InCl₃ on clean NiAl(110), non-dissociative adsorption, θ = 1.08 nm⁻²
functional: rev-vdW-DF2
shortest adsorbate–surface In–Ni distance: 2.47 Å

ring species CH(SiI₃)CHCHCHCH adsorbed on hexagonal-phase MoSi₂(10-11) with Si as the outermost layer
functional: rev-vdW-DF2
remark: this method missed its lab check on binding energies
harmonic Gibbs free energy of adsorption at 10 Pa and 200 °C: -0.04 eV
harmonic Gibbs free energy of adsorption at 10 Pa and 300 °C: 0.28 eV
harmonic Gibbs free energy of adsorption at 10 Pa and 400 °C: 0.60 eV

4H-carborundum, Si-vacancy pair (Si_C–Vac_C), 4H polytype, charge +2, C1 symmetry, local vibrational mode: the highest of 2, in a phonon gap
functional: r2SCAN
remark: its lab check passed, but had no case like this
harmonic wavenumber ν̃: 671 cm^-1
harmonic LVM frequency ω with ³⁰Si instead of ²⁸Si as the defect Si atom: 661 cm^-1

the reaction HCN* → CN* + H* on Si-terminated PtSi(011) (axes b < a < c)
functional: r2SCAN+rVV10//rev-vdW-DF2
remark: the same calculation in rev-vdW-DF2 missed its lab check; the saddle is mainly another motion than the bond's breaking
activation energy from the adsorbed reactant: 0.91 eV
apparent activation energy relative to the gas-phase reactant: -0.49 eV